Computed values

r2SCAN gives hexagonal RhBa3C3N3 in P63/m (at a pressure of 4 GPa) a hole eff. mass (directional harmonic avg.) of 1.190 m_e.